{"formula": "cubic BN", "case": "complex formed by a carbon-on-nitrogen substitution and a sulfur-on-nitrogen substitution, charge 0, atom: B with 1 C at 1.54 Å, 2 N at 1.55 Å and 1 S at 1.78 Å, 1.5 Å from the defect", "xc": "PBEsol ΔSCF on r2SCAN geometries", "remark": "such values missed their lab check, which had only other elements", "B 1s BE shift vs. pristine crystal [eV]": -1.31}
{"formula": "cubic BAs", "sg": "F-43m", "case": "copper-on-boron substitution, charge -2, atom: B with 4 As at 2.05 to 2.08 Å, 3.4 Å from the defect", "xc": "r2SCAN ΔSCF", "remark": "such values missed their lab check, which had only other elements; one k-point can split like atoms by about 0.3 eV", "B 1s BE shift vs. pristine crystal [eV]": -0.89, "initial-state B 1s binding-energy shift with respect to the pristine crystal [eV]": -0.88, "ΔEB(B 1s) due to final-state effects (vs. the pristine host) [eV]": -0.01}